{"formula": "Pb2YSbO6", "sg": "C2/c", "xc": "r²SCAN", "ΔE_f [eV atom⁻¹]": -2.1}
{"formula": "AgCs₃Te₂", "sg": "Cmcm, No. 63", "xc": "r²SCAN", "ΔE_f [eV atom⁻¹]": -1.0}
{"formula": "BCsS₂", "sg": "I4/mcm, No. 140", "xc": "r²SCAN", "ΔE_f [eV atom⁻¹]": -1.0}
{"formula": "OPTh", "sg": "P3̄m1, No. 164", "xc": "r²SCAN", "ΔE_f [eV atom⁻¹]": -2.4}
{"formula": "MgO₆TeZn₂", "sg": "R3, No. 146", "xc": "r²SCAN", "ΔE_f [eV atom⁻¹]": -1.8}
{"formula": "BaIrP₃Si", "sg": "Cmcm, No. 63", "xc": "r²SCAN", "ΔE_f [eV atom⁻¹]": -0.5}
{"formula": "Al₂LaPt₂", "sg": "I4/mmm, No. 139", "xc": "r²SCAN", "ΔE_f [eV atom⁻¹]": -1.2}
{"formula": "BaBiPo₃", "sg": "P4/nmm, No. 129", "xc": "r2SCAN+rVV10", "ΔE_f [eV atom⁻¹]": -0.8}
{"formula": "PRhSc", "sg": "P6̄2m, No. 189", "xc": "r²SCAN", "ΔE_f [eV atom⁻¹]": -1.4}
{"formula": "B₂BeN₂", "sg": "R3̄m, No. 166", "xc": "r²SCAN", "ΔE_f [eV atom⁻¹]": -0.5}
{"formula": "CaISbSe₂", "sg": "C2/m, No. 12", "xc": "r2SCAN+rVV10", "ΔE_f [eV atom⁻¹]": -1.1}
{"formula": "CuGe₂P₃", "sg": "Imm2, No. 44", "xc": "HSE", "ΔE_f [eV atom⁻¹]": -0.1}
{"formula": "AlNaO₄Si", "sg": "P1, No. 1", "xc": "r2SCAN+rVV10", "ΔE_f [eV atom⁻¹]": -3.0, "experiment": "AlNaO4Si (phase not stated): formation enthalpy -2094.7 kJ/mol (298 K)"}
{"formula": "AgIPbS", "sg": "P3m1, No. 156", "xc": "r²SCAN", "ΔE_f [eV atom⁻¹]": -0.4}
{"formula": "SrCa2I6", "sg": "P-31m", "xc": "r2SCAN+rVV10", "ΔE_f [eV atom⁻¹]": -1.9}
{"formula": "BrCdF", "sg": "R3̄m, No. 166", "xc": "r2SCAN+D4", "ΔE_f [eV atom⁻¹]": -1.8}
{"formula": "Ge₂MgO₄", "sg": "P2/m, No. 10", "xc": "r²SCAN", "ΔE_f [eV atom⁻¹]": -2.0}
{"formula": "K₂Nb₄O₁₁", "sg": "R3c, No. 161", "xc": "r²SCAN", "ΔE_f [eV atom⁻¹]": -2.8}
{"formula": "Cs2CdP2O7", "sg": "C2/c", "xc": "r²SCAN", "ΔE_f [eV atom⁻¹]": -2.3}
{"formula": "Rh₅Sn₇", "sg": "I4mm, No. 107", "xc": "r²SCAN", "ΔE_f [eV atom⁻¹]": -0.5}
{"formula": "CaCo₂O₄", "sg": "P2/m, No. 10", "xc": "r2SCAN+U", "ΔE_f [eV atom⁻¹]": -1.8}
{"formula": "BiHLi₂O₃", "sg": "Pm, No. 6", "xc": "r2SCAN+D4", "ΔE_f [eV atom⁻¹]": -1.6}
{"formula": "Li5MgOF5", "sg": "C2/m", "case": "no spin", "xc": "r2SCAN+U", "ΔE_f [eV atom⁻¹]": -3.1}
{"formula": "cinnabar-type mercury selenide", "xc": "r2SCAN+D4", "ΔE_f [eV atom⁻¹]": -0.3, "experiment": "HgSe (F-43m): formation enthalpy -59.5 kJ/mol (298 K)"}